Computed values

Hf3TiSe4Te4 [P3m1] | OFR2 | density of states within about 0.4 eV of the Fermi energy 0.328 states/eV per atom
PtNi2Cu3 [Pm] | EAM (force field) | atomic volume 11.6 Å^3/atom
Mn2SSe2 [R-3m, No. 166], 2D slab, 2-layer stack | DFT-LDA | E_vac − E_F 5.27 eV
Zr3Co2PdAl3 [P31m], neutral Al vacancy, 27-atom cell | GGA-PBEsol | density of states within about 0.4 eV of the Fermi energy 0.658 states/eV per atom
Mg2GeO4 [Pnma] | SevenNet-0 (machine-learned potential) | ΔE_f -2.36 eV atom⁻¹
La4Ti3O12 [R-3], Cd substituting for Ti (site 2 of 2), 1 in 6 | GGA-PBEsol | net μ_spin per cell 2 Bohr magnetons | largest local spin magnetic moment μ_spin 0.475 Bohr magnetons
Ni3Al3Ga [R-3m, No. 166] | GGA-PBEsol | density of states within about 0.4 eV of the Fermi energy 0.441 states/eV per atom
Sr2LaNbN4 [Pmn2_1, No. 31], neutral strontium self-interstitial, supercell size: 32 atoms, reference: pure elements | SevenNet-0 (machine-learned potential) | energy of formation 1.38 eV
TaTi2Si3 [P2/m, No. 10] | r²SCAN | shortest interatomic distance 2.565 Å
Ca5Mg [P-6m2], Al substituting for Mg, 1 in 4 | HSE | substitution energy -0.43 eV
Ca2HgBr6 [C2/m, No. 12], neutral vacancy on the bromine sublattice (next to 2 Ca and 1 Hg), supercell size: 27 atoms, reference: pure elements | r2SCAN+D3(BJ) | energy of formation 2.94 eV
Ga8P2As5Sb [Pm, No. 6], silicon-for-gallium substitution (site 5 of 8), substituted fraction x = 1/16 | DFT-LDA | calculated E_LUMO − E_HOMO 0.000 eV